We ran r2SCAN on Ni3IrSi2 in P-6m2 and found that its density is 10.02 g/cm³, its mean distance to the nearest neighbour is 2.336 Å, its lattice constant a is 3.988 Å, its lattice constant c is 5.108 Å and its mean distance from the Ir site to its 11 nearest neighbours is 2.549 Å.

When Zr2SrBaO6 in P4/mmm is calculated with PBEsol, the density is 5.816 g/cm³, the mean distance to the nearest neighbour is 2.243 Å, the lattice constant a is 4.158 Å, the lattice constant c is 8.313 Å and the mean distance from the Zr site to its 6 nearest neighbours is 2.079 Å.

When Ge4Sn2SeTe5 in P3m1 is calculated with PBEsol, the density is 6.383 g/cm³, the mean distance to the nearest neighbour is 2.884 Å, the lattice constant a is 4.212 Å, the lattice constant c is 21.08 Å and the mean distance from the Ge site to its 6 nearest neighbours is 2.963 Å.

We ran r2SCAN on As2Sb2Se3Te3 in Imm2 and found that its density is 6.127 g/cm³, its mean distance to the nearest neighbour is 2.809 Å, its lattice constant a is 4.038 Å, its lattice constant b is 6.096 Å, its lattice constant c is 22.31 Å and its mean distance from the As site to its 6 nearest neighbours is 2.986 Å.